Computed values

| Compound | Case | Theory | Remark | Result |
|---|---|---|---|---|
| wurtzite GaN with 16.7% B on the cation sublattice | film orientation (0001), -3% biaxial strain, single quasi-random Ga₄₀B₈N₄₈ supercell, mono-domain | r²SCAN+rVV10 | not checked against measurements | elastic stiffness coefficient c11 (Voigt notation) 471 GPa; elastic stiffness coefficient c12 (Voigt notation) 195 GPa; elastic stiffness coefficient c13 (Voigt notation) 116 GPa; elastic stiffness coefficient c33 (Voigt notation) 466 GPa; elastic stiffness coefficient c44 (Voigt notation) 104 GPa |
| wurtzite Al0.75Sc0.25N with Ga on 16.7% of the cation sites | (0001) film at -1% biaxial strain, one quasi-random Al28Sc12Ga8N48 cell, single domain | r²SCAN | not checked against measurements | elastic stiffness coefficient c11 (Voigt notation) 335 GPa; elastic stiffness coefficient c12 (Voigt notation) 153 GPa; elastic stiffness coefficient c13 (Voigt notation) 127 GPa; elastic stiffness coefficient c33 (Voigt notation) 286 GPa; elastic stiffness coefficient c44 (Voigt notation) 94 GPa |
| polar orthorhombic (Pca21) Hf0.5Zr0.5O2 with La on 6.25% of the cation sites, compensating vacancies on 1.56% of the O sites and uncompensated vacancies on 3.12% of the O sites | stress-free, one quasi-random Hf15Zr15La2O61 cell, single domain, axis 1 the long one and 3 along the polarization as counted from fluorite | GGA-PBEsol | not checked against measurements; the gap is narrow, which makes responses unsure | elastic stiffness coefficient c11 (Voigt notation) 338 GPa; elastic stiffness coefficient c22 (Voigt notation) 345 GPa; elastic stiffness coefficient c33 (Voigt notation) 331 GPa; elastic stiffness coefficient c23 (Voigt notation) 117 GPa; elastic stiffness coefficient c13 (Voigt notation) 110 GPa; elastic stiffness coefficient c12 (Voigt notation) 138 GPa |
| polar Pca2₁ phase of ZrO₂ with 6.25 cat.% Sr and compensating vacancies on 3.12% of O sites, the Sr filling adjacent cation planes perpendicular to b in turn | zero external stress, Zr₃₀Sr₂O₆₂ periodic cell, one domain, index 1 for the long axis and 3 for the polar axis, pointing along P relative to fluorite | r²SCAN+rVV10 | not checked against measurements | elastic stiffness coefficient c11 (Voigt notation) 326 GPa; elastic stiffness coefficient c22 (Voigt notation) 344 GPa; elastic stiffness coefficient c33 (Voigt notation) 359 GPa; elastic stiffness coefficient c23 (Voigt notation) 121 GPa; elastic stiffness coefficient c13 (Voigt notation) 104 GPa; elastic stiffness coefficient c12 (Voigt notation) 131 GPa |
| wurtzite AlN with C on 4.17% of the anion sites and O on 4.17% of the anion sites | stress-free, Al48C2N44O2 cell, single domain | r²SCAN | not checked against measurements | elastic stiffness coefficient c11 (Voigt notation) 397 GPa; elastic stiffness coefficient c12 (Voigt notation) 136 GPa; elastic stiffness coefficient c13 (Voigt notation) 105 GPa; elastic stiffness coefficient c33 (Voigt notation) 365 GPa; elastic stiffness coefficient c44 (Voigt notation) 120 GPa |
| wurtzite GaN co-doped with Sr (25% of cation sites) and Hf (25% of cation sites) | stress-free, Ga₂₄Sr₁₂Hf₁₂N₄₈ SQS supercell, one configuration, monodomain | GGA-PBEsol | not checked against measurements | elastic stiffness coefficient c11 (Voigt notation) 185 GPa; elastic stiffness coefficient c12 (Voigt notation) 113 GPa; elastic stiffness coefficient c13 (Voigt notation) 93 GPa; elastic stiffness coefficient c33 (Voigt notation) 154 GPa; elastic stiffness coefficient c44 (Voigt notation) 52 GPa |
| polar orthorhombic (Pca21) HfO2 with Sc on 6.25% of the cation sites and compensating vacancies on 1.56% of the O sites | (001) film at +3% biaxial strain, one quasi-random Hf30Sc2O63 cell, single domain, axis 1 the long one and 3 along the polarization as counted from fluorite | r²SCAN | not checked against measurements | elastic stiffness coefficient c11 (Voigt notation) 55 GPa; elastic stiffness coefficient c22 (Voigt notation) 329 GPa; elastic stiffness coefficient c33 (Voigt notation) 328 GPa; elastic stiffness coefficient c23 (Voigt notation) 83 GPa; elastic stiffness coefficient c13 (Voigt notation) -2 GPa; elastic stiffness coefficient c12 (Voigt notation) -13 GPa |
| Pca21-phase HfO₂ doped with 12.5% Gd and 6.25% Ti (cation-site basis) and containing 3.12% compensating O vacancies (O-site basis) | cell and ions relaxed to zero stress, single Hf₂₆Gd₄Ti₂O₆₂ SQS cell, single-domain state, 1 along the long axis, 3 along P measured from the fluorite phase | HSE | not checked against measurements; the polar phase is strongly distorted | elastic stiffness coefficient c11 (Voigt notation) 351 GPa; elastic stiffness coefficient c22 (Voigt notation) 392 GPa; elastic stiffness coefficient c33 (Voigt notation) 396 GPa; elastic stiffness coefficient c23 (Voigt notation) 128 GPa; elastic stiffness coefficient c13 (Voigt notation) 105 GPa; elastic stiffness coefficient c12 (Voigt notation) 137 GPa |
| wurtzite ZnO with Na on 16.7% of the cation sites and Ga on 16.7% of the cation sites | stress-free, one quasi-random Zn32Na8Ga8O48 cell, single domain | HSE | not checked against measurements | elastic stiffness coefficient c11 (Voigt notation) 169 GPa; elastic stiffness coefficient c12 (Voigt notation) 91 GPa; elastic stiffness coefficient c13 (Voigt notation) 79 GPa; elastic stiffness coefficient c33 (Voigt notation) 162 GPa; elastic stiffness coefficient c44 (Voigt notation) 39 GPa |
| wurtzite AlN co-doped with Zn (8.33% of cation sites) and Ti (8.33% of cation sites) | film orientation (0001), -2% biaxial strain, single quasi-random Al₄₀Zn₄Ti₄N₄₈ supercell, mono-domain | GGA-PBEsol | not checked against measurements | elastic stiffness coefficient c11 (Voigt notation) 376 GPa; elastic stiffness coefficient c12 (Voigt notation) 165 GPa; elastic stiffness coefficient c13 (Voigt notation) 120 GPa; elastic stiffness coefficient c33 (Voigt notation) 360 GPa; elastic stiffness coefficient c44 (Voigt notation) 90 GPa |
| wurtzite AlN co-doped with B (12.5% of cation sites) and La (12.5% of cation sites) | stress-free, Al₃₆B₆La₆N₄₈ SQS supercell, one configuration, monodomain | r²SCAN+rVV10 | not checked against measurements | elastic stiffness coefficient c11 (Voigt notation) 222 GPa; elastic stiffness coefficient c12 (Voigt notation) 97 GPa; elastic stiffness coefficient c13 (Voigt notation) 110 GPa; elastic stiffness coefficient c33 (Voigt notation) 289 GPa; elastic stiffness coefficient c44 (Voigt notation) 79 GPa |
| wurtzite AlN co-doped with Zn (16.7% of cation sites) and V (8.33% of cation sites) | stress-free, Al₃₆Zn₈V₄N₄₈ SQS supercell, one configuration, monodomain | r²SCAN | not checked against measurements; the gap is narrow, which makes responses unsure | elastic stiffness coefficient c11 (Voigt notation) 352 GPa; elastic stiffness coefficient c12 (Voigt notation) 135 GPa; elastic stiffness coefficient c13 (Voigt notation) 108 GPa; elastic stiffness coefficient c33 (Voigt notation) 339 GPa; elastic stiffness coefficient c44 (Voigt notation) 101 GPa |
| wurtzite GaN with 25% B on the cation sublattice | stress-free, Ga₃₆B₁₂N₄₈ SQS supercell, one configuration, monodomain | HSE | not checked against measurements | elastic stiffness coefficient c11 (Voigt notation) 433 GPa; elastic stiffness coefficient c12 (Voigt notation) 147 GPa; elastic stiffness coefficient c13 (Voigt notation) 109 GPa; elastic stiffness coefficient c33 (Voigt notation) 425 GPa; elastic stiffness coefficient c44 (Voigt notation) 119 GPa |
| wurtzite Al0.75Sc0.25N with La on 16.7% of the cation sites | (0001) film at +3% biaxial strain, one quasi-random Al28Sc12La8N48 cell, single domain | DFT-LDA | not checked against measurements | elastic stiffness coefficient c11 (Voigt notation) 203 GPa; elastic stiffness coefficient c12 (Voigt notation) 120 GPa; elastic stiffness coefficient c13 (Voigt notation) 117 GPa; elastic stiffness coefficient c33 (Voigt notation) 152 GPa; elastic stiffness coefficient c44 (Voigt notation) 80 GPa |
| Sr-doped polar orthorhombic HfO₂ (Pca2₁) with Sr on 3.12% of cation sites and charge-compensating vacancies on 1.56% of O sites | (111) layer strained biaxially by +1%, random alloy modelled by a single Hf₃₁SrO₆₃ SQS, no domain walls, long axis as 1 and polarization direction as 3, fluorite taken as the nonpolar reference | r²SCAN | not checked against measurements | elastic stiffness coefficient c11 (Voigt notation) 327 GPa; elastic stiffness coefficient c22 (Voigt notation) 381 GPa; elastic stiffness coefficient c33 (Voigt notation) 382 GPa; elastic stiffness coefficient c23 (Voigt notation) 119 GPa; elastic stiffness coefficient c13 (Voigt notation) 91 GPa; elastic stiffness coefficient c12 (Voigt notation) 121 GPa |
| Pb-doped polar orthorhombic HfO₂ (Pca2₁) with Pb on 3.12% of cation sites and charge-compensating vacancies on 1.56% of O sites | cell and ions relaxed to zero stress, single Hf₃₁PbO₆₃ SQS cell, single-domain state, 1 along the long axis, 3 along P measured from the fluorite phase | HSE | not checked against measurements | elastic stiffness coefficient c11 (Voigt notation) 359 GPa; elastic stiffness coefficient c22 (Voigt notation) 391 GPa; elastic stiffness coefficient c33 (Voigt notation) 391 GPa; elastic stiffness coefficient c23 (Voigt notation) 123 GPa; elastic stiffness coefficient c13 (Voigt notation) 98 GPa; elastic stiffness coefficient c12 (Voigt notation) 131 GPa |
| wurtzite-type AlN | (0001) film with εxx = εyy = +1% in the film plane, single domain | DFT-LDA | not checked against measurements | elastic stiffness coefficient c11 (Voigt notation) 379 GPa; elastic stiffness coefficient c12 (Voigt notation) 129 GPa; elastic stiffness coefficient c13 (Voigt notation) 111 GPa; elastic stiffness coefficient c33 (Voigt notation) 340 GPa; elastic stiffness coefficient c44 (Voigt notation) 120 GPa |
| wurtzite GaN with Zn on 33.3% of the cation sites and Nb on 16.7% of the cation sites | stress-free, one quasi-random Ga24Zn16Nb8N48 cell, single domain | GGA-PBEsol | not checked against measurements | elastic stiffness coefficient c11 (Voigt notation) 265 GPa; elastic stiffness coefficient c12 (Voigt notation) 125 GPa; elastic stiffness coefficient c13 (Voigt notation) 101 GPa; elastic stiffness coefficient c33 (Voigt notation) 238 GPa; elastic stiffness coefficient c44 (Voigt notation) 63 GPa |
| wurtzite AlN co-doped with Zn (16.7% of cation sites) and Si (16.7% of cation sites) | film orientation (0001), +3% biaxial strain, single quasi-random Al₃₂Zn₈Si₈N₄₈ supercell, mono-domain | r²SCAN | not checked against measurements | elastic stiffness coefficient c11 (Voigt notation) 327 GPa; elastic stiffness coefficient c12 (Voigt notation) 90 GPa; elastic stiffness coefficient c13 (Voigt notation) 98 GPa; elastic stiffness coefficient c33 (Voigt notation) 311 GPa; elastic stiffness coefficient c44 (Voigt notation) 118 GPa |
| wurtzite-type ZnO | (0001) film with εxx = εyy = 0% in the film plane, single domain | r²SCAN | not checked against measurements | elastic stiffness coefficient c11 (Voigt notation) 210 GPa; elastic stiffness coefficient c12 (Voigt notation) 129 GPa; elastic stiffness coefficient c13 (Voigt notation) 113 GPa; elastic stiffness coefficient c33 (Voigt notation) 221 GPa; elastic stiffness coefficient c44 (Voigt notation) 38 GPa |
| Ge-doped polar orthorhombic ZrO₂ (Pca2₁) with Ge on 6.25% of cation sites | (111) layer strained biaxially by 0%, random alloy modelled by a single Zr₃₀Ge₂O₆₄ SQS, no domain walls, long axis as 1 and polarization direction as 3, fluorite taken as the nonpolar reference | r²SCAN+rVV10 | not checked against measurements | elastic stiffness coefficient c11 (Voigt notation) 309 GPa; elastic stiffness coefficient c22 (Voigt notation) 370 GPa; elastic stiffness coefficient c33 (Voigt notation) 378 GPa; elastic stiffness coefficient c23 (Voigt notation) 130 GPa; elastic stiffness coefficient c13 (Voigt notation) 96 GPa; elastic stiffness coefficient c12 (Voigt notation) 120 GPa |
| Sr-doped polar orthorhombic Hf₀.₇₅Zr₀.₂₅O₂ (Pca2₁) with Sr on 6.25% of cation sites and charge-compensating vacancies on 3.12% of O sites | cell and ions relaxed to zero stress, single Hf₂₃Zr₇Sr₂O₆₂ SQS cell, single-domain state, 1 along the long axis, 3 along P measured from the fluorite phase | r²SCAN+rVV10 | not checked against measurements | elastic stiffness coefficient c11 (Voigt notation) 364 GPa; elastic stiffness coefficient c22 (Voigt notation) 353 GPa; elastic stiffness coefficient c33 (Voigt notation) 357 GPa; elastic stiffness coefficient c23 (Voigt notation) 116 GPa; elastic stiffness coefficient c13 (Voigt notation) 113 GPa; elastic stiffness coefficient c12 (Voigt notation) 141 GPa |
| wurtzite Al₀.₇₅Sc₀.₂₅N co-doped with Ca (8.33% of cation sites) and Hf (8.33% of cation sites) | stress-free, Al₂₈Sc₁₂Hf₄Ca₄N₄₈ SQS supercell, one configuration, monodomain | GGA-PBEsol | not checked against measurements | elastic stiffness coefficient c11 (Voigt notation) 262 GPa; elastic stiffness coefficient c12 (Voigt notation) 145 GPa; elastic stiffness coefficient c13 (Voigt notation) 129 GPa; elastic stiffness coefficient c33 (Voigt notation) 165 GPa; elastic stiffness coefficient c44 (Voigt notation) 90 GPa |
| defective WZ Zn₀.₆₇Mg₀.₃₃O with an uncompensated vacancy fraction of 4.17% on the O sublattice | stress-free, Zn₃₂Mg₁₆O₄₆ SQS supercell, one configuration, monodomain | DFT-LDA | not checked against measurements | elastic stiffness coefficient c11 (Voigt notation) 206 GPa; elastic stiffness coefficient c12 (Voigt notation) 119 GPa; elastic stiffness coefficient c13 (Voigt notation) 104 GPa; elastic stiffness coefficient c33 (Voigt notation) 185 GPa; elastic stiffness coefficient c44 (Voigt notation) 44 GPa |
| wurtzite GaN with Be on 8.33% of the cation sites and O on 8.33% of the anion sites | stress-free, Ga₄₄Be₄N₄₄O₄ SQS supercell, one configuration, monodomain | DFT-LDA | not checked against measurements | elastic stiffness coefficient c11 (Voigt notation) 346 GPa; elastic stiffness coefficient c12 (Voigt notation) 129 GPa; elastic stiffness coefficient c13 (Voigt notation) 98 GPa; elastic stiffness coefficient c33 (Voigt notation) 398 GPa; elastic stiffness coefficient c44 (Voigt notation) 93 GPa |
| wurtzite GaN co-doped with Mg (8.33% of cation sites) and Ge (8.33% of cation sites) | stress-free, Ga₄₀Mg₄Ge₄N₄₈ SQS supercell, one configuration, monodomain | GGA-PBEsol | not checked against measurements | elastic stiffness coefficient c11 (Voigt notation) 326 GPa; elastic stiffness coefficient c12 (Voigt notation) 123 GPa; elastic stiffness coefficient c13 (Voigt notation) 91 GPa; elastic stiffness coefficient c33 (Voigt notation) 352 GPa; elastic stiffness coefficient c44 (Voigt notation) 87 GPa |
| Pca21-phase Hf₀.₅Zr₀.₅O₂ doped with 6.25% Gd and 6.25% Ga (cation-site basis) and containing 3.12% compensating O vacancies (O-site basis) | cell and ions relaxed to zero stress, single Hf₁₄Zr₁₄Gd₂Ga₂O₆₂ SQS cell, single-domain state, 1 along the long axis, 3 along P measured from the fluorite phase | r²SCAN | not checked against measurements | elastic stiffness coefficient c11 (Voigt notation) 329 GPa; elastic stiffness coefficient c22 (Voigt notation) 382 GPa; elastic stiffness coefficient c33 (Voigt notation) 378 GPa; elastic stiffness coefficient c23 (Voigt notation) 129 GPa; elastic stiffness coefficient c13 (Voigt notation) 107 GPa; elastic stiffness coefficient c12 (Voigt notation) 131 GPa |
| wurtzite AlN with 8.33% B on the cation sublattice | film orientation (0001), -3% biaxial strain, single quasi-random Al₄₄B₄N₄₈ supercell, mono-domain | r²SCAN | not checked against measurements | elastic stiffness coefficient c11 (Voigt notation) 489 GPa; elastic stiffness coefficient c12 (Voigt notation) 192 GPa; elastic stiffness coefficient c13 (Voigt notation) 115 GPa; elastic stiffness coefficient c33 (Voigt notation) 468 GPa; elastic stiffness coefficient c44 (Voigt notation) 116 GPa |
| wurtzite AlN co-doped with Zn (8.33% of cation sites) and Ta (4.17% of cation sites) | stress-free, Al₄₂Zn₄Ta₂N₄₈ SQS supercell, one configuration, monodomain | DFT-LDA | not checked against measurements | elastic stiffness coefficient c11 (Voigt notation) 368 GPa; elastic stiffness coefficient c12 (Voigt notation) 143 GPa; elastic stiffness coefficient c13 (Voigt notation) 119 GPa; elastic stiffness coefficient c33 (Voigt notation) 334 GPa; elastic stiffness coefficient c44 (Voigt notation) 105 GPa |
| wurtzite GaN with Zn on 4.17% of the cation sites and Sn on 4.17% of the cation sites | stress-free, one quasi-random Ga44Zn2Sn2N48 cell, single domain | DFT-LDA | not checked against measurements | elastic stiffness coefficient c11 (Voigt notation) 355 GPa; elastic stiffness coefficient c12 (Voigt notation) 136 GPa; elastic stiffness coefficient c13 (Voigt notation) 101 GPa; elastic stiffness coefficient c33 (Voigt notation) 394 GPa; elastic stiffness coefficient c44 (Voigt notation) 92 GPa |
| oxygen-deficient ferroelectric o-phase Hf₀.₅Zr₀.₅O₂ (Pca2_1), uncompensated, O-site vacancy fraction 1.56% | cell and ions relaxed to zero stress, single Hf₁₆Zr₁₆O₆₃ SQS cell, single-domain state, 1 along the long axis, 3 along P measured from the fluorite phase | DFT-LDA | not checked against measurements | elastic stiffness coefficient c11 (Voigt notation) 412 GPa; elastic stiffness coefficient c22 (Voigt notation) 397 GPa; elastic stiffness coefficient c33 (Voigt notation) 367 GPa; elastic stiffness coefficient c23 (Voigt notation) 132 GPa; elastic stiffness coefficient c13 (Voigt notation) 131 GPa; elastic stiffness coefficient c12 (Voigt notation) 170 GPa |
| Sb-doped polar orthorhombic ZrO₂ (Pca2₁) with Sb on 18.8% of cation sites and charge-compensating vacancies on 4.69% of O sites | cell and ions relaxed to zero stress, single Zr₂₆Sb₆O₆₁ SQS cell, single-domain state, 1 along the long axis, 3 along P measured from the fluorite phase | GGA-PBEsol | not checked against measurements | elastic stiffness coefficient c11 (Voigt notation) 267 GPa; elastic stiffness coefficient c22 (Voigt notation) 283 GPa; elastic stiffness coefficient c33 (Voigt notation) 291 GPa; elastic stiffness coefficient c23 (Voigt notation) 106 GPa; elastic stiffness coefficient c13 (Voigt notation) 84 GPa; elastic stiffness coefficient c12 (Voigt notation) 105 GPa |